Calculated properties

Calculations on LiAg2Ga3O6 [C2/m] with PBEsol (remark: doubtful: the cell and its end members may not have kept one structure) yield an energy of mixing from AgGaO2 and LiGaO2 in the R-3m structure of 77.72 meV/atom.